Computed values

formula & space group & theory & valence-band separation E$_{v1}$ − E$_{v2}$ [eV] \\
\hline
NaLaMgWO$_6$ & C2/m, monoclinic & r²SCAN & 0.06 \\
C$_{14}$H$_{10}$ClN$_3$S$_2$ & P2$_1$, monoclinic & r2SCAN+rVV10 & 0.00 \\
SrCa3Ge2 & Pmc21 & r²SCAN & 0.04 \\
Rb2PoSe4 & C2/m & r2SCAN+rVV10 & 0.61 \\
Ca$_3$P$_2$S$_8$ & P-3m1, trigonal & r²SCAN & 0.33 \\
PbTe & Cm, monoclinic & r2SCAN+rVV10 & 0.20 \\
C$_{11}$H$_{12}$F$_2$N$_4$O$_3$ & P2$_1$, monoclinic & r2SCAN+rVV10 & 0.02 \\
AgBSe2 & C2/c & r²SCAN & 1.04 \\
AcP$_5$ & P2$_1$/m, monoclinic & r²SCAN & 0.28 \\
Ba$_3$In$_2$Se$_6$ & C2/c, monoclinic & r2SCAN+rVV10 & 0.06 \\
CsK4CuAs2 & P63/mmc & r2SCAN+rVV10 & 0.00 \\
AgCu$_2$VSe$_4$ & P-42m, tetragonal & r²SCAN & 0.00 \\
AgGa$_2$O$_2$(AsO$_4$) & C2/c, monoclinic & r²SCAN & 0.00 \\
SrV$_2$O$_6$ & C222, orthorhombic & r²SCAN & 0.00 \\
LiBaMoN$_3$ & Cmcm, orthorhombic & r²SCAN & 0.00 \\
Cu$_2$MgSe$_2$ & Pnnm, orthorhombic & r²SCAN & 0.00 \\
dravite tourmaline NaMg$_3$Al$_6$Si$_6$O$_{18}$(BO$_3$)$_3$(OH)$_4$ & - & r²SCAN & 0.15 \\
cubic Li$_3$O$_{12}$Pa$_4$Rb & No. 204 & r²SCAN & 0.00 \\
SrBeHf2N4 & Cmcm & r²SCAN & 0.00 \\
FrHS$_3$ & P2$_1$, monoclinic & r2SCAN+rVV10 & 0.00 \\
Na$_8$P$_8$O$_{24}$·6H$_2$O & P-1, triclinic & r²SCAN & 0.02 \\
NaCaBi & P-62m, hexagonal & r2SCAN+rVV10 & 0.16 \\
KLiBaF$_4$ & Cmcm, orthorhombic & r²SCAN & 0.03 \\
CuHgSBr & Pbam & r²SCAN & 0.00 \\